HfV (Pm-3m), ++−− spin pattern / PBEsol+SOC / density of states within about 0.4 eV of the Fermi level: 1.312 states/eV per atom / largest spin moment on one atom: 1.585 μB / largest orbital moment on one atom, in size: 0.096 μB / energy relative to the parallel start: -71.85 meV per V atom
V2Pt2Se5Te3 (P3m1), (0001)-layered antiferromagnetic order / r2SCAN+D3(BJ) / density of states within about 0.4 eV of the Fermi level: 0.506 states/eV per atom / largest spin moment on one atom: 1.718 μB
AuAgSn4 (Imma) / r2SCAN meta-GGA / density of states within about 0.4 eV of the Fermi level: 0.407 states/eV per atom
Ru4IrPtNi2Al8 (Fmm2) / DFT-LDA / density of states within about 0.4 eV of the Fermi level: 0.298 states/eV per atom
CaCoIn (Pnma) / r2SCAN+rVV10 (remark: doubtful: a missing or small moment may come from starting with too little spin, or none) / density of states within about 0.4 eV of the Fermi level: 0.964 states/eV per atom
Nb2TaVSn4Sb4 (I4mm) / r2SCAN meta-GGA / density of states within about 0.4 eV of the Fermi level: 0.318 states/eV per atom
NbSi2C3 (P3m1), at a pressure of 9 GPa / DFT-LDA / density of states within about 0.4 eV of the Fermi level: 0.235 states/eV per atom
Ta4CoCu3Al4 (Amm2) / optB88-vdW / density of states within about 0.4 eV of the Fermi level: 0.733 states/eV per atom
HfZr2Co9 (R-3m) / SOGGA / density of states within about 0.4 eV of the Fermi level: 1.534 states/eV per atom
CdSn2S3 (Cmmm) / r2SCAN+rVV10 / density of states within about 0.4 eV of the Fermi level: 0.119 states/eV per atom / energy relative to the I4/mmm order: 12.88 meV/atom
Sc3SbTe2 (C2/m), C2/m ordering / DFT (PBEsol) / density of states within about 0.4 eV of the Fermi level: 0.602 states/eV per atom / energy relative to the Immm order: -0.057 meV/atom
MgMnSn (P4/nmm), spins ferromagnetic / DFT (PBEsol) / density of states within about 0.4 eV of the Fermi level: 0.647 states/eV per atom / spin polarisation near the Fermi level: -22.57 % / largest spin moment on one atom: 2.397 μB
Ba3In2Se6 (I4/mmm) / TASK / density of states within about 0.4 eV of the Fermi level: 0.089 states/eV per atom
Li2MgNi3H9 (P-3m1) / HSE06 hybrid DFT / density of states within about 0.4 eV of the Fermi level: 0.106 states/eV per atom
PtSbSe (P2_13) / r2SCAN meta-GGA / density of states within about 0.4 eV of the Fermi level: 0.409 states/eV per atom / shear modulus (Hill average): 41.15 GPa / Young's modulus (Hill average): 109.6 GPa / elastic constant C11: 173.6 GPa / elastic constant C12: 75.38 GPa / elastic constant C44: 36.55 GPa
Ti3Nb2V2N7 (R3m), +0.75% biaxial strain in the (0001) plane / DFT (PBEsol) / density of states within about 0.4 eV of the Fermi level: 0.577 states/eV per atom / mean in-plane stress, positive in tension: 3.571 GPa